First-principles data

According to PBEsol on r2SCAN geometries, manganese diffusion by exchange with a vacancy in trigonal divanadium nitride (#162) (replacing vanadium, with a vanadium-site vacancy as its partner) has a magnetic moment of Mn at the transition state of 0 μ_B.
At the DFT-r2SCAN level, one added atom of manganese in hexagonal zirconium diboride (#191) (on a B site, having kicked out the B atom) shows a Mn magnetic moment of 2.01 μ_B, a V_rel of 23.7 Å³ and a d_min(Mn-B) of 1.93 Å.
At the PBEsol on r2SCAN geometries level, manganese diffusion by exchange with a vacancy in trigonal diniobium nitride (#162) (replacing niobium, with a niobium-site vacancy as its partner) shows a local magnetic moment on Mn in the most stable configuration of 2.43 μ_B.
At the PBEsol on r2SCAN geometries level, Mn migration by the vacancy mechanism in ZrC (Fm-3m) (on C's site, paired with a vacancy of C) shows a magnetic moment of Mn at the transition state of 1.71 μ_B.